[r2SCAN ΔSCF on r2SCAN+rVV10 geometries] bare C54-TiSi2(001), surface Ti atom (bonded to 8 Si, and to O of the adsorbate; 0.1 Å above the adsorbate-free surface's top heavy atom; one of 2 alike) beside intact adsorbed MoO2Cl2, coverage 0.64 per nm² (remark: its lab check passed, but had no case like this; the thin slab distorts; the surface is metastable, as it has a lower form; partly dissociated, with a bond stretched by over 18%; its calibration, in a metal, may not carry over; at best metastable, as a reacted form is lower): binding energy Eb of the titanium 2p3/2 level with respect to the Fermi energy after calibration to one experimental line = 454.18 eV
[r2SCAN ΔSCF on r2SCAN+rVV10 geometries] clean NiAl(110) surface, Ti atom (in I3Ti; bonded to 3 I, and to Ni of the surface) of reacted TiI4 (split into I3Ti (on Ni) and I (on Al and Ni)), coverage = 1.08/nm2 (remark: its lab check passed, but had no case like this; its calibration, in a metal, may not carry over; other products may be lower; less sure for a transition metal in a compound): binding energy Eb of the titanium 2p3/2 level with respect to the Fermi energy after calibration to one experimental line = 454.94 eV
[r2SCAN ΔSCF on r2SCAN+rVV10 geometries] bare Rh(111) surface, Ti atom (in Cl3Ti; bonded to 3 Cl, and to 3 Rh of the surface) of the adsorbed product of the step TiCl4 → TiCl3* + Cl*, coverage = 1.01/nm2 (remark: its lab check passed, but had no case like this; its calibration, in a metal, may not carry over; the product may have lower forms; less sure for a transition metal in a compound): binding energy Eb of the titanium 2p3/2 level with respect to the Fermi energy after calibration to one experimental line = 455.08 eV
[r2SCAN ΔSCF] orthorhombic Hf0.5Zr0.5O2 between TiN(111) electrodes, Ti atom (bonded to 3 N at 2.02 to 2.10 Å and 2 O at 2.12 to 2.27 Å; in the electrode's outer plane that the polarization points away from) in a stack (remark: atoms' shifts narrowly missed their lab check; one small model of the interface; the stack's own moments are left out): binding energy of the titanium 2p3/2 core level from the Fermi energy, calibrated using one experimental line = 454.73 eV, shift in Ti 2p binding energy from its average over the electrode's interior titanium atoms = -0.39 eV
[r2SCAN ΔSCF on r2SCAN+rVV10 geometries] bare Ir(111), Ti atom (bonded to 4 N, and to Ir of the surface) of intact adsorbed Ti(NMe2)4, coverage 0.98 per nm² (remark: its lab check passed, but had no case like this; its calibration, in a metal, may not carry over; less sure for a transition metal in a compound): binding energy Eb of the titanium 2p3/2 level with respect to the Fermi energy after calibration to one experimental line = 455.21 eV
[r2SCAN ΔSCF on r2SCAN+rVV10 geometries] bare Ru(0001) surface, Ti atom (in C4H12N2Ti; bonded to 2 N, and to 4 Ru of the surface) of the adsorbed product of the step Ti(NMe2)3* → Ti(NMe2)2* + NMe2* (earlier: Ti(NMe2)4 dissociates at its bond to NMe2), coverage = 0.99/nm2 (remark: its lab check passed, but had no case like this; its calibration, in a metal, may not carry over; the product may have lower forms; less sure for a transition metal in a compound): binding energy Eb of the titanium 2p3/2 level with respect to the Fermi energy after calibration to one experimental line = 454.26 eV
[RPBE ΔSCF on r2SCAN+rVV10 geometries] bare TiN(100), surface Ti atom (bonded to 5 N, and to C of the adsorbate; level with the adsorbate-free surface's top heavy atom) beside intact adsorbed CO, coverage 0.86 per nm² (remark: its lab check passed, but had no case like this; its calibration, in a metal, may not carry over): binding energy Eb of the titanium 2p3/2 level with respect to the Fermi energy after calibration to one experimental line = 454.61 eV
[r2SCAN ΔSCF on r2SCAN+rVV10 geometries] bare, unpassivated (101) surface of the anatase polymorph of TiO2, surface Ti atom (bonded to 5 O, and to Cl of the adsorbate; 0.7 Å below the adsorbate-free surface's top heavy atom; one of 3 alike) beside the adsorbed product of the step MoO2Cl* → MoO2* + Cl* (earlier: MoO2Cl2 dissociates at its bond to Cl), coverage = 0.86/nm2 (remark: its lab check passed, but had no case like this; its calibration, in a metal, may not carry over; the product may have lower forms; less sure for a transition metal in a compound): Ti 2p3/2 binding energy (referenced to the vacuum level of the adsorbate-free surface, calibrated to one measured line) = 463.49 eV
[LAK ΔSCF on r2SCAN geometries] amorphous SiO2 between TiN(001) electrodes with 1.7 more O per nm², Ti atom (bonded to 5 N at 2.06 to 2.17 Å and 1 H at 2.09 Å; bonded to the added H; in the electrode's outer plane) at interstitial H (2.0 Å into the amorphous SiO2 from the electrode's outer plane) in a stack (remark: atoms' shifts narrowly missed their lab check; one small model of the interface): binding energy of the titanium 2p3/2 core level from the Fermi energy, calibrated using one experimental line = 455.35 eV, Ti 2p core-level shift relative to the mean binding energy inside the defect-free electrode = 0.38 eV
[PBEsol ΔSCF on r2SCAN geometries] (010)-oriented monoclinic ZrO2 between two (001)-oriented TiN electrodes with O added at an areal density of 5.5 nm⁻², Ti atom (bonded to 2 O at 1.95 to 2.23 Å and 4 N at 1.97 to 2.19 Å; 3.1 Å from the defect's centre; in the electrode's outer plane) at Al on N's site (2.0 Å into the monoclinic ZrO2(010) from the electrode's outer plane) in a stack (remark: atoms' shifts narrowly missed their lab check; one small model of the interface; includes a wider rearrangement of the stack; atoms move off their sites): binding energy of the titanium 2p3/2 core level from the Fermi energy, calibrated using one experimental line = 455.80 eV, Ti 2p core-level shift relative to the mean binding energy inside the defect-free electrode = 0.31 eV, Ti 2p core-level shift in the initial-state approximation, relative to the average for atoms inside the electrode in the absence of the defect = 0.30 eV, final-state shift ΔE_final(Ti 2p) from the defect-free electrode-interior average = 0.01 eV
[r2SCAN ΔSCF on r2SCAN+rVV10 geometries] bare monoclinic HfO2(-111), Ti atom (bonded to 4 Cl, and to O of the surface) of intact adsorbed TiCl4, coverage 0.76 per nm² (remark: its lab check passed, but had no case like this; its calibration, in a metal, may not carry over; less sure, as electrons probably drifted into a level that the hole pulls down; less sure for a transition metal in a compound): Ti 2p3/2 binding energy (referenced to the vacuum level of the adsorbate-free surface, calibrated to one measured line) = 463.43 eV
[PBEsol ΔSCF on r2SCAN geometries] metal-insulator-metal stack (amorphous HfO2, TiN(001) electrodes), Ti atom (bonded to 4 N at 1.98 to 2.13 Å; 3.5 Å from the defect's centre; in the electrode's outer plane) at Al on N's site (2.6 Å into the amorphous HfO2 from the electrode's outer plane) in a stack (remark: atoms' shifts narrowly missed their lab check; one small model of the interface; the stack has a lower, rebuilt form; includes a wider rearrangement of the stack; atoms move off their sites): binding energy of the titanium 2p3/2 core level from the Fermi energy, calibrated using one experimental line = 454.88 eV, Ti 2p core-level shift relative to the mean binding energy inside the defect-free electrode = -0.73 eV, Ti 2p core-level shift in the initial-state approximation, relative to the average for atoms inside the electrode in the absence of the defect = -0.83 eV, final-state shift ΔE_final(Ti 2p) from the defect-free electrode-interior average = 0.10 eV
[PBEsol ΔSCF on r2SCAN geometries] a-Ta2O5 between two TiN(001) contacts (5.2 extra O/nm²), Ti atom (bonded to 1 O at 1.80 Å and 5 N at 2.13 to 2.35 Å; in the electrode's outer plane) in a stack (remark: atoms' shifts narrowly missed their lab check; one small model of the interface): binding energy of the titanium 2p3/2 core level from the Fermi energy, calibrated using one experimental line = 456.37 eV, shift in Ti 2p binding energy from its average over the electrode's interior titanium atoms = 0.87 eV, Ti 2p core-level shift in the initial-state approximation, referenced to the mean line inside the electrode = 0.57 eV, final-state component of the Ti 2p CLS (vs. mean line in the electrode interior) = 0.30 eV
[RPBE ΔSCF on r2SCAN+rVV10 geometries] gaseous dichlorobis(cyclopentadienyl)titanium (TiCp2Cl2), Ti atom (bonded to 2 Cl and 10 C), single molecule in vacuum (remark: its calibration, in a metal, may not carry over; less sure for a transition metal in a compound): Ti 2p3/2 binding energy (referenced to the vacuum level, calibrated to one measured line) = 462.19 eV
[PBEsol ΔSCF on r2SCAN+rVV10 geometries] NH2/NH-terminated β-Si3N4(0001) with 6.0 NH2 nm⁻² and 6.0 NH nm⁻², Ti atom (bonded to 4 I, and to N of the surface) of intact adsorbed TiI4, coverage = 0.67/nm2 (remark: its lab check passed, but had no case like this; its calibration, in a metal, may not carry over; a bond of the surface opens; less sure, as electrons probably drifted into a level that the hole pulls down; less sure for a transition metal in a compound): Ti 2p3/2 binding energy (referenced to the vacuum level of the adsorbate-free surface, calibrated to one measured line) = 459.81 eV
[PBEsol ΔSCF on r2SCAN geometries] metal-insulator-metal stack (amorphous Al2O3, TiN(001) electrodes), mean line of the regular Ti atoms inside the electrode in a stack (remark: one small model of the interface; the stack has a lower, rebuilt form): binding energy of the titanium 2p3/2 core level from the Fermi energy, calibrated using one experimental line = 455.61 eV